With PET-OMAD-S (machine-learned potential), we obtain for Hg2ZnS2Se [P3m1] an enthalpy of formation of -0.34 eV atom⁻¹.
Calculations on Li<sub>2</sub>SbNbO<sub>6</sub> [R-3] (uniaxially strained by -0.75% along [0001]) with GGA-PBE yield a lowest ω<sub>opt</sub>(Γ) (< 0 if imaginary) of 117.1 cm-1.
Calculations on tetragonal IrO₆Sr₂Zr [P4/mmm] with SevenNet-0 (machine-learned potential) yield a V/N of 13.8 A^3/atom.
With PBE+D3(BJ), we obtain for Zr<sub>3</sub>STe<sub>5</sub> [P3m1] ((0001) biaxial strain, ε = -2%) a V/N of 26.6 A^3/atom.